Computed values

Task: estimate the HSE06 result for selenium on the phosphorus site in a sheet of CaPS3 (1 in every 6 substituted) (remark: doubtful: the cell's symmetry or starting geometry may have kept it from a lower structure).
Answer: avg. dopant–NN distance (4 neighbors) 2.300 Å

Task: estimate the r²SCAN result for titanium on the gallium site in GaN (gallium nitride) (1 in every 24 substituted) (remark: doubtful: the k-mesh, or the interpolation on it, may be too coarse).
Answer: avg. dopant–NN distance (4 neighbors) 2.001 Å and volumetric strain based on volume per atom 0.683 %

Q: What does r²SCAN give for molybdenum on the gallium site (4-fold site) in α-Ga4GeO8 (12.5% Mo substitution) (remark: doubtful: the cells may differ in a second way, such as a distortion that only some of them made, so their differences needn't come from the stated change)?
A: The avg. dopant–NN distance (4 neighbors) is 2.040 Å.

Task: estimate the r²SCAN result for nitrogen on the boron site (4-fold site) in MgB4 (magnesium tetraboride) [Pnma] (1 in every 32 substituted) (remark: doubtful: the result may have an error that comes from the set-up or the analysis).
Answer: avg. dopant–NN distance (4 neighbors) 1.746 Å

Q: What does r²SCAN give for selenium on the silicon site in eulytite (bismuth orthosilicate) (1 in every 6 substituted)?
A: The avg. dopant–NN distance (4 neighbors) is 1.844 Å and the volumetric strain based on volume per atom is 1.641 %.

Q: What does HSE06 give for palladium on the magnesium site in Mg3N2 (magnesium nitride) [Ia-3] (1 in every 24 substituted) (remark: doubtful: the result may have an error that comes from the set-up or the analysis)?
A: The avg. dopant–NN distance (4 neighbors) is 2.236 Å.

Task: estimate the HSE06 result for phosphorus on the oxygen site (site 2 of 5) in monoclinic lutetium oxide [C2/m] (1 in every 18 substituted) (remark: doubtful: the result may have an error that comes from the set-up or the analysis).
Answer: avg. dopant–NN distance (4 neighbors) 2.551 Å

Task: estimate the HSE06 result for tantalum on the vanadium site in AgVO3 (silver metavanadate) [C2/c] (1 in every 8 substituted).
Answer: avg. dopant–NN distance (4 neighbors) 1.852 Å and volumetric strain based on volume per atom 1.973 %

Q: What does r²SCAN give for iodine on the sulfur site (site 1 of 6) in ordered ZnS0.75Se0.25 [Cm] (1 in every 12 substituted) (remark: doubtful: the cell, or its vacuum, may be too small for this result)?
A: The avg. dopant–NN distance (4 neighbors) is 2.897 Å.

Q: What does r²SCAN give for H substituting for N in Al6C3N2 [R-3m] (1 in 8) (remark: doubtful: the result may have an error that comes from the set-up or the analysis)?
A: The avg. dopant–NN distance (4 neighbors) is 1.983 Å.

Task: estimate the r²SCAN+rVV10 result for Al substituting for Pd in PdSnSe3 [C2/m] (1 in 6).
Answer: avg. dopant–NN distance (4 neighbors) 2.573 Å and volumetric strain based on volume per atom -0.786 %

Q: What does HSE06 give for oxygen on the sulfur site in Li2CuAsS4 [I-42m] (1 in every 20 substituted) (remark: doubtful: a label or description may not fit the structure that was computed)?
A: The avg. dopant–NN distance (4 neighbors) is 2.154 Å.

Q: What does r²SCAN give for iron on the indium site in In2BP3 [I-4m2] (1 in every 10 substituted)?
A: The avg. dopant–NN distance (4 neighbors) is 2.239 Å and the volumetric strain based on volume per atom is -6.584 %.

Task: estimate the r²SCAN result for chlorine on the sulfur site (site 2 of 3) in Ag2BiInS4 [Pmn2_1] (6.25% Cl substitution).
Answer: avg. dopant–NN distance (4 neighbors) 2.862 Å and volumetric strain based on volume per atom 0.060 %

Q: What does r²SCAN give for Sn substituting for Sb (site 4 of 6) in In5Ga2AsSb6 [Cm] (16.7% Sn) (remark: doubtful: the k-mesh, or the interpolation on it, may be too coarse)?
A: The avg. dopant–NN distance (4 neighbors) is 2.774 Å.

Task: estimate the r²SCAN result for cadmium on the yttrium site in Y2BiO2 [I4/mmm] (25% Cd substitution) (remark: doubtful).
Answer: avg. dopant–NN distance (4 neighbors) 2.311 Å

Q: What does r²SCAN give for germanium on the aluminum site (site 1 of 2) in In2GaAl3Sb6 [P1] (1 in every 9 substituted) (remark: doubtful: the k-mesh, or the interpolation on it, may be too coarse)?
A: The avg. dopant–NN distance (4 neighbors) is 2.723 Å.

Q: What does r²SCAN give for Al substituting for Ag in Ag3AsO4 [P-43n] (16.7% Al)?
A: The avg. dopant–NN distance (4 neighbors) is 1.763 Å and the volumetric strain based on volume per atom is -6.720 %.

Task: estimate the r²SCAN result for titanium on the indium site in InS (indium monosulfide) [Pnnm] (25% Ti substitution).
Answer: avg. dopant–NN distance (4 neighbors) 2.501 Å and volumetric strain based on volume per atom -1.524 %

Q: What does GGA-PBEsol give for Li substituting for Ga (4-fold site) in Ca2AgGa3Ge4 [C222] (1 in 9)?
A: The avg. dopant–NN distance (4 neighbors) is 2.618 Å and the volumetric strain based on volume per atom is -1.143 %.

Q: What does r²SCAN give for Ge substituting for Sn in AuInSn [P42/mmc] (25% Ge)?
A: The avg. dopant–NN distance (4 neighbors) is 2.777 Å and the volumetric strain based on volume per atom is -2.331 %.

Q: What does GGA-PBEsol give for lead on the boron site in CuBC4N4 (copper(I) tetracyanoborate) [P-43m] (1 in every 4 substituted)?
A: The avg. dopant–NN distance (4 neighbors) is 2.381 Å and the volumetric strain based on volume per atom is 8.333 %.

Task: estimate the GGA-PBEsol result for gallium on the tin site in Na2MnSnSe4 [I-4] (1 in every 4 substituted).
Answer: avg. dopant–NN distance (4 neighbors) 2.417 Å and volumetric strain based on volume per atom -7.335 %

Q: What does r²SCAN give for Zn substituting for Ga in SC16 GaAs [Pa-3] (1 in 16) (remark: doubtful: the k-mesh, or the interpolation on it, may be too coarse)?
A: The avg. dopant–NN distance (4 neighbors) is 2.478 Å.